Simulation summary

Calculations on a Ga atom (bonded to 4 O; 3.44 Å from the defect) at an O vacancy holding one H (charge +1; as H on metal; the missing O was bonded to 2 In and 2 Zn; nearest metals Zn at 1.8 Å, In at 2.2 Å, Zn at 2.6 Å, In at 3.1 Å and Ga at 3.1 Å) in In-Ga-Zn oxide (amorphous, 3:1:1 metal atomic ratio) with HSE06 on r2SCAN geometries (remark: such values missed their lab check; a learned potential made the glass) yield a ⁷¹Ga quadrupole coupling C_Q (eQV_zz/h) of 10.2 MHz.